DFT results

BN (space group F-43m, No. 216), V(N) center, net charge +2, spin state S = 1/2, defect symmetry ~Td
functional: HSE06
sum of B atomic spin populations: 0.81 electrons
sum of N atomic spin populations: 0.19 electrons

AlH2Br adsorbed on Al-terminated γ-TiAl(110)
functional: rev-vdW-DF2
remark: this method missed its lab check; a bond is so stretched that an adsorbate may be little more than its pieces
ΔE_ads (negative for stable adsorption): -2.17 eV
formation energy with Al(s), HBr(g) and H2(g) as reference states: -2.34 eV

gaseous WCp2, name: bis(cyclopentadienyl)tungsten
functional: ωB97M-V//ωB97X-D3(BJ)
remark: the singlet is spin-contaminated, so the true gap is probably about twice this
singlet–triplet electronic energy gap (ES − ET): 0.17 eV

Ir(111) with a quarter monolayer of O adsorbed at fcc hollows in a (2×2) pattern, surface O atom (bonded to Ir, and to Si of the adsorbate; 0.8 Å above the adsorbate-free surface's top heavy atom) beside intact adsorbed SiF2, surface concentration Γ = 0.98 nm⁻²
functional: r2SCAN on r2SCAN+rVV10 geometries
remark: a bond of the surface opens
O Bader charge (ground state): -1.24 e
Bader charge of O with the core hole (hole charge included): -0.82 e

Hf0.5Zr0.5O2 (polar orthorhombic Pca2₁) doped with Er on 12.5% of the cation sublattice and charge-balanced by vacancies on 3.12% of O sites, σ = 0, Hf14Zr14Er4O62 SQS (one configuration), monodomain, direction 1 = longest axis, direction 3 = +P defined from the fluorite structure
functional: r2SCAN
remark: not checked against measurements
elastic constant C44: 74 GPa
elastic constant C55: 59 GPa
elastic constant C66: 97 GPa

reaction SiICH3* → CH3* + SiI* on Si-terminated PtSi(011) (axes b < a < c)
functional: RPBE//rev-vdW-DF2
activation energy from the adsorbed reactant: 1.12 eV

bare Mo(110), O atom (bonded to C, and to 3 Mo of the surface) of intact adsorbed EtCOOH, coverage 0.89 per nm²
functional: r2SCAN on r2SCAN+rVV10 geometries
O Bader charge (ground state): -1.17 e
Bader charge of O with the core hole (hole charge included): -0.77 e
Bader electrons gained by the adsorbate upon core-hole creation (overestimates the charge transfer): 0.60

an isolated pair of neutral He and As atoms, lowest electronic state found, head-on collision, by centre-of-mass energy
functional: scalar-relativistic MP2
remark: not checked against measurements
minimum interatomic separation R_min in a collision at 1 eV: 2.010 Å
minimum interatomic separation R_min in a collision at 3 eV: 1.522 Å
minimum interatomic separation R_min in a collision at 10 eV: 1.075 Å
minimum interatomic separation R_min in a collision at 30 eV: 0.829 Å
minimum interatomic separation R_min in a collision at 100 eV: 0.590 Å
minimum interatomic separation R_min in a collision at 300 eV: 0.3883 Å

formation of COOH* and H* from HCOOH* on the Ru(0001) slab with EtCp preadsorbed at a surface density of 1.3 nm⁻², simulation cell of 1.59 nm² in the surface plane
functional: harmonic transition-state theory on r2SCAN+rVV10//rev-vdW-DF2
remark: the same calculation in rev-vdW-DF2 missed its lab check on clean surfaces' barriers; any barrier to entering the layer is left out
log10 of the probability of reaction per impinging gas molecule at 300 °C, provided the layer does not block it: 0.0

bare NiSi(010), in the setting Pnma, whose b is the shortest axis versus amorphous SiO2 with 4.1 OH per nm², initial uptake of RuO4 with no inhibitor, at 10 Pa precursor
functional: transition-state theory on rev-vdW-DF2//r2SCAN+rVV10 (no better than guessing on published processes)
remark: this method missed its lab check on sticking probabilities; first steps on ideal surfaces, not a film's selectivity; one patch of a glass that a learned potential made; the limits are for a further step that takes 1 s or no time; the slab has a lower form; this approach missed its lab check on selectivity; uptake on NiSi(010) may be too high
lower-bound estimate of the decadic logarithm of the uptake-rate ratio of NiSi(010) to SiO2 at 150 °C: 12.2
lower-bound estimate of the decadic logarithm of the uptake-rate ratio of NiSi(010) to SiO2 at 250 °C: 10.7
lower-bound estimate of the decadic logarithm of the uptake-rate ratio of NiSi(010) to SiO2 at 350 °C: 9.6
log10 of the NiSi(010)/SiO2 uptake rate ratio, upper limit, at 150 °C: 24.7
log10 of the NiSi(010)/SiO2 uptake rate ratio, upper limit, at 250 °C: 23.1
log10 of the NiSi(010)/SiO2 uptake rate ratio, upper limit, at 350 °C: 21.9

ZrF4(-111) in the β phase, reaction Zr* + F* + Hhfac(g) → Zr(hfac)* + HF(g) at a top Zr atom (originally bonded to 6 F), lateral cell area of 1.80 nm²
functional: rev-vdW-DF2//r2SCAN+rVV10
remark: not checked against measurements
ligand uptake energy (negative = exothermic): 0.02 eV

the gas-phase dissociation IrH2Cl → IrHCl + H
functional: ωB97M-V//ωB97X-D3(BJ)
remark: not checked against measurements
bond dissociation energy at 0 K: 3.03 eV

Si(111), with one F on each top Si atom, etch step (*Si)3Si• + CF4(g) → (*Si)3SiF + CF3(g) (the dangling bond taking F from CF4), 1.15 nm² cell
functional: transition-state theory on HSE06-D3(BJ)//r2SCAN+rVV10
remark: this method missed its lab check on barriers; semilocal DFT tends to lower or remove radicals' barriers
log10 r (r in s⁻¹ per free site) from the gas phase at 1 Torr, 25 °C: -18.8
log10 r (r in s⁻¹ per free site) from the gas phase at 1 Torr, 250 °C: -9.2
log10 r (r in s⁻¹ per free site) from the gas phase at 1 Torr, 600 °C: -3.9
log10(k/s⁻¹) from the adsorbed state at 25 °C: -10.3

S substituting for Sc at the coincidence interface of Al3Sc(111) with Si-terminated 3C-SiC(111), most open Sc site, solute density 1/1.16 nm⁻², coincidence cell 4:13, twist 13.9°, ε(SiC) = 4.1%, 4.1%
functional: r2SCAN
remark: not checked against measurements; an idealized interface, with no sites tried inside the SiC; the solute relaxes over 1 Å off that site
segregation energy relative to a substitutional site in bulk Al3Sc (negative = favorable segregation): -1.94 eV

product complex for the gas-phase ligand-exchange reaction WOCl4 + Al(C2H5)3 → WO(C2H5)Cl3 + Al(C2H5)2Cl, multiplicity: singlet
functional: r2SCAN-D4//ωB97X-D3(BJ)
remark: not checked against measurements
H(298 K) − ΣH(free reactants, 298 K): -149.7 kJ mol⁻¹

non-crystalline HfO2 with 6.7 surface OH groups per square nanometer, reaction [C4H9S]* + MoO2Cl2 → Cl* + [C4H9S]MoO2Cl at a full inhibitor layer of butanethiol (bound by BuSH + OH* → C4H9S* + H2O; 3.3 per nm²), lateral cell area: 1.19 nm²
functional: r2SCAN+rVV10
remark: not checked against measurements; one patch of a glass that a learned potential made; the separated products may be too high
reaction energy between isolated reactants and isolated products: -0.31 eV

Ca–Co pair (neutral atoms, isolated), lowest-energy electronic solution found, head-on encounter, energy as ECM
functional: scalar-relativistic MP2
remark: not checked against measurements; less sure, as one determinant describes the pair poorly; far from CCSD(T), as second order isn't enough
minimum interatomic separation R_min in a collision at 1 eV: 1.531 Å

reaction Al(CH3)3* → Al(CH3)2* + CH3* on Al/Ni-terminated NiAl(110) precovered with 3.2 CH2CHCH2 per nm², simulation cell of 0.94 nm² in the surface plane
functional: r2SCAN+rVV10//rev-vdW-DF2
remark: the same calculation in rev-vdW-DF2 missed its lab check on clean surfaces' barriers; the saddle has no imaginary mode on a rigid slab; it binds differently on the clean surface
ETS(covered) − ETS(clean), both relative to the gas phase: 0.45 eV

wurtzite GaN (space group P63mc), interstitial O, net spin 1 μB at charge -1 and 0 μB at charge -2, in a metastable form at charge -2
functional: DD-r2SCAN
remark: one charge is never the lowest (negative U); such values missed their lab check
vertical optical ionization energy, electron to the conduction band, initial charge state -2: 2.08 eV
vertical PL energy, valence band hole captured by the defect at q = -2: 1.61 eV

underdense amorphous InGaZnO4 of density 5.24 g/cm³, O atom (neighbours Ga at 1.83 Å (which has 4 O), In at 2.09 Å (5 O), In at 2.19 Å (5 O)), defect-free quenched configuration #4, spectral broadening 1 eV, measured ZnO peak used as the energy calibration standard
functional: LAK with a full core hole on r2SCAN geometries
remark: not checked against measurements; a learned potential made the glass
peak absorption cross section at the oxygen K edge (1st peak out of 4): 1.11 Mb
O K-edge absorption cross section at the 2nd of 4 peaks: 0.75 Mb
photoabsorption cross-section σ at the 3rd of 4 O K-edge peaks: 0.49 Mb
photoabsorption cross-section σ at O K-edge peak 4 of 4: 0.50 Mb

AlRh (space group Pm-3m, No. 221), antisite disorder, chemical long-range order 0.00 on a scale from 0 for random to 1 for ordered
functional: PBEsol
remark: the lattice partly rebuilt itself on relaxing; a cell changed shape, which a film might not allow; not fully relaxed
typical Al–Al NN distance: 2.68 Å
typical dNN(Al→Rh): 2.45 Å
typical Rh–Rh NN distance: 2.72 Å

α-AlF3, Si(Al) center
functional: r2SCAN with HSE06 band edges
remark: the host's gap may be too narrow; this method missed its lab check
(+1/−1) thermodynamic transition level above the valence band edge: 8.80 eV
(+1/−1) thermodynamic transition level below the conduction band edge: 1.72 eV

a (001) superlattice of rock-salt MgO and BeO, 5 and 1 cation planes in turn, stress-free, space group P21, pseudocubic axes a ≤ b, single domain at 0 K and fixed strain
functional: PBEsol
remark: not checked against measurements; functionals give different space groups; r2SCAN+rVV10 misses the rise in permittivity seen in real (Be,Mg)O films
average static dielectric constant: 11.8
ε⊥(ω = 0) normal to the layers: 15.1
εa(0): 10.1
εb(0): 10.3
static dielectric tensor component εcc: 15.1

Hf0.5Zr0.5O2 with the monoclinic P21/c structure, Yb acceptors on 18.8% of the cation sublattice, O-site vacancies (4.69%) providing charge compensation, cell and ions relaxed to zero stress, single Hf13Zr13Yb6O61 SQS cell
functional: LDA
remark: not checked against measurements; the monoclinic phase is strongly distorted
smallest of the three pseudocubic lattice parameters: 5.132 Å
intermediate pseudocubic lattice parameter: 5.143 Å
largest pseudocubic lattice parameter: 5.264 Å

rutile GeO2, Ta(i) center
functional: r2SCAN with HSE06 band edges
remark: a lower state may be missing; an unsure finite-size correction
E_ZPL (electron capture, initial charge +4): 2.07 eV
relaxation energy for electron capture in charge state +4: 1.36 eV
mean energy of the phonons coupled to electron capture by a center of charge +4: 52 meV
lower-bound Huang-Rhys factor for capture of an electron by the defect with charge +4: 26.0
classical nonradiative multiphonon (NMP) barrier for electron capture in charge state +4: 0.09 eV

T-phase (P4mm) BaTiO3 (001) layer between two grounded Pt (001) contacts, 13 cation planes thick, ending in TiO2, fcc Pt strained to fit the film, abrupt single-domain model
functional: r2SCAN+rVV10
remark: not checked against measurements; carriers spilled into the film in r2SCAN+rVV10, so barriers and fields reflect a pinned band edge, not the interface
ratio of the out-of-plane polarization in the middle of the film to that of the bulk: 62 %

gaseous As(OiPr)3
functional: PBE0-D3(BJ)
r_min(As–O), centre to ligand: 1.754 Å
longest As-O bond length, centre to ligand: 1.791 Å
IAO atomic charge at the As center: 1.23 e
net Bader charge on the As center: 1.80 e

β-Si3N4 (space group P63/m), Sn on Si's site, charge -2, Sn relaxed off the site, like an interstitial beside a vacancy, no free-carrier scattering, 1e20 defects/cm³
functional: r2SCAN + T-matrix and Boltzmann transport
remark: this method missed its lab check on dopants that give free carriers; this method makes the pure crystal's conductivity far too high
average phonon-defect scattering rate at 2 THz due to the mass difference only: 1.8 ns⁻¹
average phonon-defect scattering rate at 3 THz due to the mass difference only: 17 ns⁻¹
average phonon-defect scattering rate at 4 THz due to the mass difference only: 68 ns⁻¹
average phonon-defect scattering rate at 6 THz due to the mass difference only: 190 ns⁻¹
average phonon-defect scattering rate at 8 THz due to the mass difference only: 90 ns⁻¹
average phonon-defect scattering rate at 12 THz due to the mass difference only: 66 ns⁻¹

W_Ru substitutional defect in amorphous Ru50Zr50, average over sites
functional: r2SCAN
remark: not checked against measurements; a learned potential made the glass; sites were chosen for an easy hop of the host's atom
energy barrier for hopping into an adjacent Ru vacancy: 1.29 eV

non-crystalline SiO2 with 4.1 surface OH groups per square nanometer, reaction O-H* + Ru(cymene)(chd) → O-Ru(chd)(cymene·H)* (Ru(cymene)(chd) = (1,3-cyclohexadiene)(p-cymene)ruthenium), 1.45 nm² surface unit cell, gas-phase pressure of 10 Pa
functional: transition-state theory on HSE06-D3(BJ)//r2SCAN+rVV10
remark: r2SCAN+rVV10 missed its lab check on sticking probabilities; a lower path may exist; one patch of a glass that a learned potential made; the adsorbed and transition states count from slightly different forms of the surface; the product can fall back, so it assumes a further step that takes 1 s; the reference surface relaxed to a lower form; the slab has a lower form; with estimated vibrations
log10 of the net rate per site in s⁻¹ at 150 °C, for this reaction in the absence of competing ones: -8.0
log10 of the net rate per site in s⁻¹ at 250 °C, for this reaction in the absence of competing ones: -9.4
log10 of the net rate per site in s⁻¹ at 350 °C, for this reaction in the absence of competing ones: -10.5
log10 of the net rate per site in s⁻¹ at 450 °C, for this reaction in the absence of competing ones: -11.3

product complex of the gas-phase reaction HfCpCl3 + Si(CH3)(OSiH3)3 → Hf(CH3)Cl3 + Si(OSiH3)3(cyclo[CHCHCHCHCH]), singlet; second reactant: a molecular model of a methyl; surface modeled: a low-k organosilicate
functional: ωB97X-D3(BJ)
d(Si–C) for the bond formed by the reaction: 1.86 Å
Si-C MBO (bond formed on reaction): 1.01

Si2Zr (space group Cmcm, No. 63), Pt(Si) center, 4c silicon site, first neighbor another silicon atom 2.60 Å away
functional: r2SCAN + defect scattering theory
remark: not checked against measurements; may not be converged with the cell's size
Tr(Δρ0)/(3c) (c → 0): 40.9 μΩ cm per at.%
a-axis residual resistivity per atomic percent in the dilute limit: 22.5 μΩ cm per at.%
residual resistivity increase per at.% of defects along [010], dilute limit: 84.6 μΩ cm per at.%
Δρ0,c per at.% in the dilute limit: 15.6 μΩ cm per at.%